DFT results

Task: estimate the r²SCAN+rVV10 result for polar orthorhombic (Pca21) ZrO2 with Zn on 3.12% of the cation sites and W on 3.12% of the cation sites (stress-free, one quasi-random Zr30ZnWO64 cell).
Answer: mean Born effective charge of Zn 2.66 e, mean Born effective charge of Zr 5.38 e, mean Born effective charge of W 6.83 e and mean Born effective charge of O -2.67 e

Task: estimate the r²SCAN+rVV10 result for wurtzite ZnO with 41.7% Cd on the cation sublattice (σ = 0, single SQS configuration, Zn28Cd20O48) (remark: the gap is narrow, which makes responses unsure).
Answer: mean Born effective charge of Zn (perpendicular to c) 2.18 e, mean Born effective charge of Zn (along c) 2.20 e, mean Born effective charge of Cd (perpendicular to c) 2.26 e, mean Born effective charge of Cd (along c) 2.28 e, mean Born effective charge of O (perpendicular to c) -2.21 e and mean Born effective charge of O (along c) -2.23 e

Task: estimate the r²SCAN+rVV10 result for wurtzite ZnO with 33.3% Mg on the cation sublattice ((0001) film, -3% biaxial strain, one Zn32Mg16O48 SQS).
Answer: mean Born effective charge of Zn (perpendicular to c) 1.97 e, mean Born effective charge of Zn (along c) 2.09 e, mean Born effective charge of Mg (perpendicular to c) 1.89 e, mean Born effective charge of Mg (along c) 1.94 e, mean Born effective charge of O (perpendicular to c) -1.94 e and mean Born effective charge of O (along c) -2.04 e

Q: What does r²SCAN+rVV10 give for Hf-doped wurtzite ZnO with Hf on 4.17% of cation sites and charge-compensating vacancies on 4.17% of cation sites (σ = 0, single SQS configuration, Zn44Hf2O48)?
A: The mean Born effective charge of Zn (perpendicular to c) is 2.08 e, the mean Born effective charge of Zn (along c) is 2.13 e, the mean Born effective charge of Hf (perpendicular to c) is 3.86 e, the mean Born effective charge of Hf (along c) is 4.51 e, the mean Born effective charge of O (perpendicular to c) is -2.07 e and the mean Born effective charge of O (along c) is -2.14 e.

Q: What does r²SCAN+rVV10 give for wurtzite ZnO co-doped with Li (16.7% of cation sites) and B (16.7% of cation sites) (σ = 0, single SQS configuration, Zn32Li8B8O48)?
A: The mean Born effective charge of Zn (perpendicular to c) is 2.03 e, the mean Born effective charge of Zn (along c) is 2.12 e, the mean Born effective charge of Li (perpendicular to c) is 1.04 e, the mean Born effective charge of Li (along c) is 1.05 e, the mean Born effective charge of B (perpendicular to c) is 2.27 e and the mean Born effective charge of B (along c) is 2.44 e.

Task: estimate the r²SCAN+rVV10 result for wurtzite ZnO co-doped with Li (4.17% of cation sites) and Y (4.17% of cation sites) (σ = 0, single SQS configuration, Zn44Li2Y2O48).
Answer: mean Born effective charge of Zn (perpendicular to c) 2.07 e, mean Born effective charge of Zn (along c) 2.12 e, mean Born effective charge of Li (perpendicular to c) 1.04 e, mean Born effective charge of Li (along c) 1.07 e, mean Born effective charge of Y (perpendicular to c) 3.37 e and mean Born effective charge of Y (along c) 3.57 e

Q: What does r²SCAN+rVV10 give for wurtzite ZnO co-doped with Na (16.7% of cation sites) and Ga (16.7% of cation sites) (σ = 0, single SQS configuration, Zn32Na8Ga8O48)?
A: The mean Born effective charge of Zn (perpendicular to c) is 2.05 e, the mean Born effective charge of Zn (along c) is 2.09 e, the mean Born effective charge of Na (perpendicular to c) is 0.99 e, the mean Born effective charge of Na (along c) is 1.05 e, the mean Born effective charge of Ga (perpendicular to c) is 2.75 e and the mean Born effective charge of Ga (along c) is 2.80 e.

Task: estimate the r²SCAN+rVV10 result for wurtzite ZnO with Mg on 50% of the cation sites, with the dopants filling whole columns along c (stress-free, Zn24Mg24O48 cell).
Answer: mean Born effective charge of Zn (perpendicular to c) 1.98 e, mean Born effective charge of Zn (along c) 2.04 e, mean Born effective charge of Mg (perpendicular to c) 1.87 e, mean Born effective charge of Mg (along c) 1.92 e, mean Born effective charge of O (perpendicular to c) -1.92 e and mean Born effective charge of O (along c) -1.98 e